transition-state theory on optB88-vdW//r2SCAN+rVV10 predicts that the reaction Hf(NMe2)4 → HfC8H24N4(H)* (in which the surface's O-H bond parts, with what it took from the surface in brackets; Hf(NMe2)4 = tetrakis(dimethylamido)hafnium) on aminated m-HfO2(001) with 3.8 bridging NH2/nm² and 3.8 bridging OH/nm² (lateral cell area 1.06 nm², under 10 Pa of gas) (remark: r2SCAN+rVV10 missed its lab check on sticking probabilities; crowded by its periodic images; the slab has a lower form; with estimated vibrations) has a log10 of the rate constant of the reaction from the adsorbed state in s⁻¹ (250 °C) of 11.8. transition-state theory on r2SCAN+rVV10 predicts that the reaction [C6H17N2Si]* + RuCp2 → C5H5* + [C6H17N2Si]Ru(C5H5)* (RuCp2 = bis(cyclopentadienyl)ruthenium) at a full inhibitor layer of bis(dimethylamino)dimethylsilane (bound by SiMe2(NMe2)2 → SiC6H17N2* + ½ H2; 1.9 per nm²), less one molecule per cell, on clean Ru(0001) (lateral cell area 1.57 nm², under 10 Pa of gas) (remark: not checked against measurements; from a constrained structure, not a true saddle; with estimated vibrations) has a log10 of the rate constant of the reaction from the adsorbed state in s⁻¹ (250 °C) of -0.9. transition-state theory on rev-vdW-DF2//r2SCAN+rVV10 predicts that the reaction Co(C5H5)* + H2 → CoH(C5H5)* + H* (with that H on an atom that held the fragment) on amorphous Al2O3 with 7.2 OH per nm², carrying the product of O-H* + CoCp2 → O-Co(C5H5)* + CpH (1.11 nm² cell, gas at 10 Pa) (remark: not checked against measurements; includes a rearrangement of the surface; one patch of a glass that a learned potential made; the precursor's own reaction is doubtful; the reference surface isn't in its lowest form; the slab has a lower form; with estimated vibrations) has a log10 of the rate constant of the reaction from the adsorbed state in s⁻¹ (250 °C) of 9.1. transition-state theory on HSE06-D3(BJ)//r2SCAN+rVV10 predicts that the reaction Mo(MeCp)(CO)2(NO) → Mo(MeCp)(CO)(NO)* + CO (Mo(MeCp)(CO)2(NO) = dicarbonyl(methylcyclopentadienyl)(nitrosyl)molybdenum) at a full inhibitor layer of bis(dimethylamino)dimethylsilane (bound by SiMe2(NMe2)2 + H* → SiC4H12N* + C2H7N; 2.1 per nm²) on non-crystalline SiO2 with 4.1 surface OH groups per square nanometer (lateral cell area 1.45 nm², under 10 Pa of gas) (remark: not checked against measurements; an unconfirmed saddle; one patch of a glass that a learned potential made; the slab has a lower form; with estimated vibrations) has a log10 of the rate constant of the reaction from the adsorbed state in s⁻¹ (250 °C) of -10.5. transition-state theory on rev-vdW-DF2//r2SCAN+rVV10 predicts that the reaction HfCp(NMe2)3 → Hf(C5H5)(NMe2)2* + NMe2* (HfCp(NMe2)3 = (cyclopentadienyl)tris(dimethylamido)hafnium) at a full inhibitor layer of 1-octanethiol (bound by OctSH → C8H17S* + ½ H2; 6.1 per nm²), less one molecule per cell, on bare W(110) (1.48 nm² cell, gas at 10 Pa) (remark: not checked against measurements; from a constrained structure, not a true saddle; the inhibitors move aside, over an unknown barrier; with estimated vibrations) has a log10 of the rate constant of the reaction from the adsorbed state in s⁻¹ (250 °C) of -79.4. transition-state theory on rev-vdW-DF2//r2SCAN+rVV10 predicts that the reaction MoO2Cl2 → MoO2Cl* + Cl* at a full inhibitor layer of aniline (bound by aniline + OH* → C6H6N* + H2O; 3.6 per nm²) on w-CoO(0001) with a bridging OH density of 5.7 × 10¹⁴ cm⁻² (Co native oxide model) (lateral cell area 1.40 nm², under 10 Pa of gas) (remark: not checked against measurements; a higher saddle may lie on the way; from a constrained structure, not a true saddle; this method nearly closes the oxide's gap; with estimated vibrations) has a log10 of the rate constant of the reaction from the adsorbed state in s⁻¹ (400 °C) of 11.2. transition-state theory on optB88-vdW//r2SCAN+rVV10 gives the reaction HfCl4 → HfCl3* + Cl* at a full inhibitor layer of butanal (bound by butanal → C4H7O* + ½ H2; 5.6 per nm²), less one molecule per cell, on clean TiN(100) surface (lateral cell area 1.78 nm², under 10 Pa of gas) (remark: not checked against measurements; from a constrained structure, not a true saddle; other bonds change too; the top may be a constrained point on the way into the layer; with estimated vibrations) a log10 of the rate constant of the reaction from the adsorbed state in s⁻¹ (250 °C) of 6.6. transition-state theory on optB88-vdW//r2SCAN+rVV10 gives the reaction Ru(tmm)(CO)3 → C7H5O3Ru* + H* (by C-H scission; Ru(tmm)(CO)3 = tricarbonyl(trimethylenemethane)ruthenium) at a full inhibitor layer of ethanol (bound by EtOH → C2H5O* + ½ H2; 5.9 per nm²), less one molecule per cell, on clean Mo(110) (lateral cell area 1.54 nm², under 10 Pa of gas) (remark: not checked against measurements; a lower path may exist; from a constrained structure, not a true saddle; the inhibitors move aside, over an unknown barrier; the reference layer relaxed to a lower form; the top may be a constrained point on the way into the layer; with estimated vibrations) a log10 of the rate constant of the reaction from the adsorbed state in s⁻¹ (250 °C) of 3.3. transition-state theory on optB88-vdW//r2SCAN+rVV10 gives the reaction O-H* + HfCl4 → O-HfCl3* + HCl at a full inhibitor layer of aniline (bound by aniline + OH* → C6H6N* + H2O; 3.3 per nm²) on hydroxyl-covered hexagonal La2O3(0001) (OH coverage 10.0 nm⁻²) (lateral cell area 1.20 nm², under 10 Pa of gas) (remark: not checked against measurements; from a constrained structure, not a true saddle; the slab has a lower form; the surface has many forms, and lower ones may exist; with estimated vibrations) a log10 of the rate constant of the reaction from the adsorbed state in s⁻¹ (250 °C) of 3.1. transition-state theory on rev-vdW-DF2//r2SCAN+rVV10 gives the reaction Ru(C5H5)Et(CO)2* + H2 → RuH(C5H5)(CO)2* + C2H6 on amorphous Si3N4 with 4.3 NH2 and 4.3 NH per nm², carrying the product of RuCpEt(CO)2 → RuC9H10O2* (with new covalent bonds) (lateral cell area 1.16 nm², under 10 Pa of gas) (remark: not checked against measurements; a higher saddle may lie on the way; an approximate top, which may be no true saddle; its edge-sharing tetrahedra may be unusually reactive; one patch of a glass that a learned potential made; the adsorbed and transition states count from slightly different forms of the surface; the reference surface relaxed to a lower form; the slab has a lower form; with estimated vibrations) a log10 of the rate constant of the reaction from the adsorbed state in s⁻¹ (250 °C) of -7.3. transition-state theory on optB88-vdW//r2SCAN+rVV10 gives the reaction Hf(MeCp)2Me2 → HfC13H17* + CH3* (Hf(MeCp)2Me2 = dimethylbis(methylcyclopentadienyl)hafnium) on amorphous MoO3 with an OH density of 4.1 nm⁻², as a model of native Mo oxide (lateral cell area 1.46 nm², under 10 Pa of gas) (remark: r2SCAN+rVV10 missed its lab check on sticking probabilities; a higher saddle may lie on the way; a spin crossing wasn't calculated; its electronic state is in doubt; one patch of a glass that a learned potential made; the path was followed in a higher electronic state; with estimated vibrations) a log10 of the rate constant of the reaction from the adsorbed state in s⁻¹ (250 °C) of 4.3. transition-state theory on HSE06-D3(BJ)//r2SCAN+rVV10 predicts that the reaction Ru(C6H6)(chd·H)* + H2 → RuH(C6H6)* + chd·H2 on Si(100)-(2×1), with one H on each dimer atom, carrying the product of Si-H* + Ru(C6H6)(chd) → Si-Ru(C6H6)(chd·H)* (lateral cell area 1.18 nm², under 10 Pa of gas) (remark: not checked against measurements; a higher saddle may lie on the way; a lower path may exist; the saddle covers only part of the step) has a log10 of the rate constant of the reaction from the adsorbed state in s⁻¹ (250 °C) of 1.4.